rev-vdW-DF2 run on reaction MoHCp2Cl* → MoCp2Cl* + H* on Mo(110) (remark: this method puts whole depositions too far uphill; an adsorbate's ring lies on the surface, and has nearly left its metal) finished: reaction energy E_rxn, non-interacting separate adsorbates = -0.03 eV
DD-PBE0 on HSE06 geometries run on sapphire (alumina), complex of magnesium on the aluminum site and gallium on the aluminum site, q = 0, S = 1/2, approximately C1 symmetry finished: total net spin on aluminum atoms = -0.02 electrons, total net spin on gallium atoms = 0.00 electrons, total net spin on magnesium atoms = 0.00 electrons, total net spin on oxygen atoms = 1.02 electrons
RPBE//rev-vdW-DF2 run on cyclo[CCHCHCHCH] adsorbed on Al/Ir-terminated IrAl(110) precovered with 4.9 AlCl per nm², slab cell with a surface area of 1.02 nm² (remark: the same calculation in rev-vdW-DF2 missed its lab check on clean surfaces; the layer rearranges into a higher form than its reference, and a lower one may exist) finished: formation energy with CH4(g) and H2(g) as reference states = 7.95 eV, ΔE_ads relative to the clean surface (positive = weaker adsorption) = 0.74 eV
r2SCAN molecular dynamics run on initially clean asymmetric-dimer Si(100)-p(2×2) with HCl added to a coverage of 6.8 × 10¹⁴ cm⁻², recoil ejection of Si2HCl3 from the surface, Si2HCl3 with 2 Si-Si bonds to the surface given a translational kick straight out along the normal, its Si starting 3.16 Å under the highest atom, in a 1.18 nm² cell at 0 K (remark: not checked against measurements) finished: estimated asymptotic outward kinetic energy of Si2HCl3 for an initial recoil energy of 23.22 eV = 15.46 eV, estimated asymptotic outward kinetic energy of Si2HCl3 for an initial recoil energy of 24.52 eV = 17.10 eV
RPBE//r2SCAN+rVV10 run on chlorine-terminated rutile TiO2 (110) facet with 2.6 bridging and 2.6 singly coordinated Cl per nm², etch step *TiCl + HF(g) → *TiCl-F + H (on 1 O) (HF splitting its H-F bond), 1.15 nm² slab cell (remark: not checked against measurements; includes the strain of a crowded layer; sensitive to the slab's thickness) finished: adsorption energy of the unreacted molecule (negative = exothermic) = -0.23 eV
DFT-r2SCAN run on diffusion of the pair of substitutional P and a vacancy on Ni sites in bulk NiAl (remark: this method missed its lab check; a path might leave an antisite behind) finished: migration energy = 1.99 eV
DFT-r2SCAN run on O_i in a melt-quenched a-InGaZnO4 model, dT/dt = -270 K/ps during the quench, site whose q = 0 relaxed structure is a peroxide, cation distances 1.94 Å (Zn) and 1.98 Å (Zn) for one O, 1.93 Å (Zn) and 2.15 Å (In) for the other (remark: a learned potential made the glass; not checked against measurements, and a related check on crystals missed; a single hole may be bound too weakly; one site in one model; includes a lasting rearrangement of the glass) finished: charge-state transition level (-/2-) under the CBM = 0.86 eV, charge-state transition level (-/2-) referenced to the VBM = 0.37 eV
transition-state theory on r2SCAN+rVV10 run on hydroxylated (-111) surface of monoclinic HfO2, bearing 2.3 terminal and 2.3 bridging OH groups per square nanometre, reaction O-Si(OEt)3* + H2O → O-Si(OH)(OEt)2* + EtOH (co-reactant's ligand exchange; following O-H* + Si(OEt)4 → O-Si(OEt)3* + EtOH; the grafted Si is bonded to two O of the surface), in-plane supercell area 1.31 nm² (remark: this method missed its lab check on barriers; a higher saddle may lie on the way; the barrier may be largely the molecule's release from another site) finished: log10(rate/s⁻¹) per free site from the gas at 1 Torr, 400 °C = -1.2, lg(k/s⁻¹), adsorbed state → TS, at 100 °C = -10.0, lg(k/s⁻¹), adsorbed state → TS, at 200 °C = -5.2, lg(k/s⁻¹), adsorbed state → TS, at 300 °C = -2.0, lg(k/s⁻¹), adsorbed state → TS, at 400 °C = 0.2
rev-vdW-DF2 with HSE06 band edges run on alpha-bismuth selenide, manganese interstitial, each chemical potential set to the energy per atom of the pure element (remark: a lower state may be missing; not checked against measurements) finished: defect formation energy with EF halfway between the VBM and CBM = -0.36 eV, preferred defect charge q with the electron chemical potential at mid-gap = 2 e
r2SCAN+rVV10//rev-vdW-DF2 run on *H2O → *OH + *H on CO*-precovered Ir(111), 7.8 CO* nm⁻², slab cell with a surface area of 1.03 nm² (remark: the same calculation in rev-vdW-DF2 missed its lab check on clean surfaces' barriers; the layer rearranges into a higher form than its reference, and a lower one may exist) finished: Ea from the adsorbed reactant = 0.96 eV, reverse activation energy relative to the separately adsorbed products = 0.60 eV, apparent activation barrier, referenced to the gas-phase reactant = 0.44 eV
PBEsol on HSE06 geometries run on c-indium oxide, complex of nitrogen on the oxygen site and gallium on the indium site, charge +3, spin 1, on the In site with 6 O at a mean 2.19 Å, about C1 symmetry, nucleus: In with 6 O at 2.09 to 2.48 Å, 3.36 Å from the atom with the most spin (remark: the ground state is unsure) finished: ¹¹⁵In nuclear quadrupole coupling constant = 280 MHz, integrated spin magnetization in the atom's Voronoi volume = 0.009 electrons
DLPNO-CCSD(T)/CBS//B3LYP-D4 plus ωB97M-V/SMD solvation run on the aqueous cleavage of the Si-O bond of SiH(CH3)2-OSiH3 (a cluster model of a silylated oxide or low-k film) by acid hydrolysis with H3O⁺, 3 further explicit waters, etchant at 1 mol/L, associative path (remark: this method missed its lab check; the change with temperature is unreliable; probably too high, as the hydronium must stay beside the bond) finished: log10 of the Eyring rate constant per bond (s⁻¹) at 80 °C and 1 M etchant = -2.0, log10 of the Eyring rate constant per bond (s⁻¹) at 160 °C and 1 M etchant = -0.9
DFT-r2SCAN run on HfC (hafnium carbide) [Fm-3m], aluminum interstitial (remark: not checked against measurements) finished: solution energy of Al relative to bulk Al = 6.26 eV
PBEsol ΔSCF on HSE06 geometries run on HfO2/Si(001), Hf atom (bonded to 6 O at 2.00 to 2.31 Å and 1 F at 2.66 Å; bonded to the added F; 3.1 Å into the amorphous HfO2 from the interface) at an O vacancy with added F (charge +1; 0.5 Å into the amorphous HfO2 from the interface) in a stack (remark: atoms' shifts narrowly missed their lab check; one small model of the interface; a final state kept from drawing electrons into an empty level; the frozen core made Hf's shifts 21% too large in test molecules) finished: Hf 4f core-level shift relative to the same atom in the defect-free structure = 0.12 eV, initial-state contribution to the Hf 4f core-level shift relative to the same atom without the defect = 0.03 eV, final-state contribution to the Hf 4f core-level shift relative to the same atom without the defect = 0.09 eV
DFT-PBEsol run on Bi at the Mo(110)/α-Al2O3(0001) coincidence interface with Al-terminated α-Al2O3, area per solute 0.77 nm², supercell with 11:4 surface cells, rotation angle 7.1°, in-plane strains in Al2O3 of 2.4% and -3.9% (remark: not checked against measurements; an idealized interface, with no sites tried inside the Al2O3; the cell's two interfaces act on each other across the thin layer) finished: ΔE_seg for the most stable segregation site, bulk Mo substitutional reference (negative = attractive) = -1.90 eV
rev-vdW-DF2//r2SCAN+rVV10 run on EtSH adsorbed on bare diamond(100), with symmetric dimers (2×1), coverage 0.99 per nm², reacted: split into C2H5S (on C) and H (on C), 1 S-H bond opened (remark: the same calculation in r2SCAN+rVV10 missed its lab check; other products may be lower) finished: E_ads for reactive adsorption from the gas phase (negative if exothermic) = -3.57 eV